{"compound": "cubic WLiF6", "space_group": "Fm-3m, #225", "system": "Ca-on-Li substitution (Ca_Li), 1 in 4", "method": "r²SCAN", "remark": "doubtful: the cells may differ in a second way, such as a distortion that only some of them made, so their differences needn't come from the stated change", "lattice volume change on a per-atom basis [%]": -6.791}
{"compound": "LiNbO3", "space_group": "Pm", "system": "P substituting for O (2-fold site), 1 in 18", "method": "r²SCAN", "energy of substitution [eV]": 6.15}
{"compound": "hexagonal AgLiC2", "space_group": "P-6m2, #187", "system": "(11-20) facet, 9.4 Å film", "method": "HSE06", "surface energy [J/m^2]": 0.24}
{"compound": "Yb3Cu4Si4", "space_group": "C2/m", "system": "neutral Yb vacancy (12-fold site), 33-atom cell, from the pure elements", "method": "r²SCAN", "defect formation energy [eV]": 3.77}
{"compound": "MgCu2SiS4", "space_group": "Pmn21", "system": "Rh substituting for Cu, 1 in 8", "method": "r²SCAN", "M_tot per cell [μB]": 2, "maximum local spin moment [μB]": 1.213}
{"compound": "tetragonal FeVTa2", "space_group": "P4/mmm, #123", "method": "PBEsol+SOC", "calculated energy band gap [eV]": 0.00}
{"compound": "tetragonal PdPt2Fe3", "space_group": "P4/mmm, #123", "system": "(1 1 0) facet, 7.6 Å film", "method": "HSE06", "near-Fermi-level density of states (DOS, window half-width ≈ 0.2 eV) [states/eV per atom]": 0.299, "spin polarization near the Fermi level [%]": -38.01, "maximum local spin moment [μB]": 3.520}
{"compound": "tetragonal Pt6VZr", "space_group": "P4/mmm, #123", "system": "neutral vacant vanadium site (Va_V), 32-atom cell, from the pure elements", "method": "PET-OMat-S (machine-learned potential)", "defect formation energy [eV]": 1.21}
{"compound": "tetragonal Y2La2O", "space_group": "P4/mmm, #123", "system": "neutral interstitial Y (Y_i), 30-atom cell, from the pure elements", "method": "r2SCAN+rVV10", "defect formation energy [eV]": 3.76}
{"compound": "BaScCuSe3", "space_group": "Cmcm", "system": "I substituting for Se (4-fold site), 1 in 18", "method": "HSE06", "energy of substitution [eV]": 1.98}
{"compound": "BaPd4B", "space_group": "Pnma", "system": "neutral B vacancy, 24-atom cell, from the pure elements", "method": "r2SCAN+rVV10", "defect formation energy [eV]": 1.39}
{"compound": "cubic AlNi4Nb", "space_group": "F-43m, #216", "method": "r2SCAN+rVV10", "near-Fermi-level density of states (DOS, window half-width ≈ 0.4 eV) [states/eV per atom]": 0.852}
{"compound": "trigonal Hf3S4Te2", "space_group": "P3m1, #156", "system": "Ta-on-Hf substitution (Ta_Hf) (site 2 of 3), 1 in 12", "method": "HSEsol", "near-Fermi-level density of states (DOS, window half-width ≈ 0.4 eV) [states/eV per atom]": 0.209}
{"compound": "monoclinic Ni2Pt", "space_group": "C2/m, #12", "system": "Cu-on-Ni substitution (Cu_Ni) (next to 8 Ni and 4 Pt), 1 in 24", "method": "HSE06", "near-Fermi-level density of states (DOS, window half-width ≈ 0.4 eV) [states/eV per atom]": 0.341, "spin polarization near the Fermi level [%]": -38.55, "M_tot per cell [μB]": 27.99, "maximum local spin moment [μB]": 1.234}
{"compound": "tetragonal CoFeBaP2", "space_group": "I-4m2, #119", "system": "(1 0 0) facet, 5.6 Å film", "method": "PBEsol", "surface energy [J/m^2]": 1.65}
{"compound": "Pd2CrO6", "system": "neutral vacant O site (Va_O) (next to 1 Cr and 2 Pd) in a sheet, 27-atom cell, from the pure elements", "method": "r²SCAN", "remark": "doubtful: the run may have ended in a false, metastable or unconverged electronic or spin state", "defect formation energy [eV]": 1.82}
{"compound": "VZnGa2", "system": "(100) film, about 9 Å thick, with Mo for the outermost V", "method": "PBEsol", "calculated energy band gap [eV]": 0.00}
{"compound": "Zn2CuTa", "system": "(110) slab, about 8 Å thick, with Co for the outermost Cu", "method": "PBEsol", "WF [eV]": 4.36}
{"compound": "rhombohedral AgSrBa2", "space_group": "R3m, #160", "system": "neutral vacant Sr site (Va_Sr), 28-atom cell, from the pure elements", "method": "vdW-DF-cx", "remark": "doubtful: it includes the strain energy of another functional's geometry", "defect formation energy [eV]": 1.58}
{"compound": "WC-type MoP", "method": "HSEsol", "near-Fermi-level density of states (DOS, window half-width ≈ 0.4 eV) [states/eV per atom]": 0.294}
{"compound": "tetragonal AgO", "space_group": "P4_2/mmc, #131", "method": "PBEsol", "elastic constant C33 [GPa]": 224.2, "elastic constant C44 [GPa]": 5.32, "Poisson's ratio (Voigt–Reuss–Hill average)": 0.458}
{"compound": "Ga2Si2O7", "space_group": "C2/m", "system": "(110) surface, 14.5 Å film", "method": "HISS", "calculated energy band gap [eV]": 6.15}
{"compound": "monoclinic Al2InP2As", "space_group": "Cm, #8", "system": "(0 1 0) facet, 10.0 Å film", "method": "HSE06", "IP [eV]": 5.94}
{"compound": "TiWNi2Si2", "space_group": "P21/m", "system": "(010) surface, 5.4 Å film", "method": "GAM", "WF [eV]": 4.62}
{"compound": "Ba2TaS2Se2", "space_group": "I4/mmm", "system": "neutral Se vacancy, 35-atom cell", "method": "r2SCAN+rVV10", "near-Fermi-level density of states (DOS, window half-width ≈ 0.4 eV) [states/eV per atom]": 0.406}
{"compound": "Ca5AuZn4", "space_group": "P4/mmm", "system": "(110) surface, 5.1 Å film", "method": "PBEsol", "surface energy [J/m^2]": 0.67}
{"compound": "Ca2Al2O5", "space_group": "Ima2", "system": "Ta substituting for Ca, 1 in 8", "method": "PBEsol", "M_tot per cell [μB]": 1, "maximum local spin moment [μB]": 0.376}
{"compound": "Al2B2P3Sb", "space_group": "R3m", "system": "(11-20) surface, 9.1 Å film", "method": "r²SCAN", "average nearest-neighbour interatomic distance [Å]": 2.119, "slab thickness between the outermost nuclei [Å]": 8.177, "shortest interatomic distance d_min [Å]": 1.874}
{"compound": "Mo2WS6", "system": "Cr-on-W substitution (Cr_W) in a sheet, 1 in 4", "method": "TPSS", "E_vac − E_CBM [eV]": 4.59}
{"compound": "monoclinic Ba2SiO2S2", "space_group": "P2_1/m, #11", "system": "(0 1 0) facet, 9.1 Å film", "method": "PBEsol", "surface energy [J/m^2]": 0.50}
{"compound": "monoclinic Mo5V4", "space_group": "C2/m, #12", "system": "(1 1 0) facet, 3.7 Å film", "method": "HSE06", "WF [eV]": 4.12}
{"compound": "rhombohedral CuRu3Ta2Ti2", "space_group": "R3m, #160", "system": "Ni-on-Cu substitution (Ni_Cu), 1 in 4", "method": "HSE06", "energy of substitution [eV]": -0.65}